compound, space group, system, method, result
K2P2S6, Immm, -, r2SCAN+rVV10, net magnetization 0.00 μB per atom
RuRhSb2, P21/c, element: Sb, "r2SCAN, harmonic", "r2SCAN-calculated lowest optical vibrational frequency at Γ (minus sign for imaginary modes) 76 cm-1; highest optical phonon frequency at the Gamma point calculated with r2SCAN without LO/TO splitting 243 cm-1; min. cell-doubling phonon freq. (r2SCAN, imaginary as negative) 57 cm-1; largest imaginary phonon frequency (r2SCAN, given as negative, 0 if none) 0 cm-1; maximum phonon frequency (r2SCAN) 255 cm-1; first moment of the normalized r2SCAN phonon density of states 158 cm-1"
TlC2O2, C2/m, -, DD-r2SCANH with spin-orbit coupling, DD-r²SCANH Eg(min. direct) − Eg(fundamental) 0.00 eV
HfCo2B2, I4/mmm, -, r²SCAN, cell volume per atom 10.0 Å³ per atom